Q: What does DFT-r2SCAN give for cubic AlLi2Pt (110) (#216) (6.4 Å slab)?
A: The surface energy is 1.13 J/m2.

Q: What does DFT-PBEsol give for tetragonal EuIr2Si2 (100) (#139) (8.1 Å slab)?
A: The surface energy is 2.08 J/m2.

Q: What does DFT-PBEsol give for hexagonal InPd3 (0001) (#194) (20.4 Å slab)?
A: The surface energy is 1.43 J/m2.

Q: What does PET-OMat-S (machine-learned potential) give for the (110) surface of PtPdCu2 (Fm-3m) (4.2 Å film)?
A: The surface energy is 1.49 J/m2.

Q: What does DFT-PBEsol give for the (001) surface of Ti2Ge (I4/mmm) (14.3 Å film)?
A: The surface energy is 1.79 J/m2.

Task: estimate the DFT-PBEsol result for trigonal Cd3S2Te2Zn (11-20) (#156) (4.3 Å slab).
Answer: surface energy 0.24 J/m2

Task: estimate the DFT-r2SCAN result for monoclinic HRbS (010) (#11) (15.1 Å slab).
Answer: surface energy 0.22 J/m2

Task: estimate the MACE-MPA-0 (machine-learned potential) result for monoclinic CdNaO2Rb (001) (#15) (4.8 Å slab).
Answer: surface energy 0.34 J/m2

Task: estimate the DFT-HSE06 result for orthorhombic CuFrO (100) (#63) (12.2 Å slab).
Answer: surface energy 0.18 J/m2

Q: What does DFT-HSE06 give for orthorhombic TeTi (001) (#62) (10.0 Å slab) (remark: doubtful: it includes the strain energy of another functional's geometry)?
A: The surface energy is 0.78 J/m2.

Q: What does DFT-r2SCAN give for the (10-10) surface of Zr3IrGa5 (P-62m) (5.7 Å film)?
A: The surface energy is 1.65 J/m2.

Q: What does DFT-r2SCAN give for monoclinic N3NbSr2 (001) (#15) (6.2 Å slab)?
A: The surface energy is 0.97 J/m2.

Task: estimate the DFT-r2SCAN result for rhombohedral AlCoCu2 (11-20) (#160) (7.8 Å slab) (remark: doubtful: it includes the strain energy of another functional's geometry).
Answer: surface energy 1.65 J/m2

Task: estimate the MS-B86bl result for orthorhombic O2Pb (100) (#62) (12.2 Å slab) (remark: doubtful: it includes the strain energy of another functional's geometry).
Answer: surface energy 0.36 J/m2

Q: What does DFT-PBEsol give for tetragonal Fe2GeSi (110) (#123) (5.9 Å slab)?
A: The surface energy is 1.66 J/m2.

Task: estimate the DFT-PBEsol result for tetragonal ErGa4V2 (101) (#139) (4.0 Å slab).
Answer: surface energy 1.57 J/m2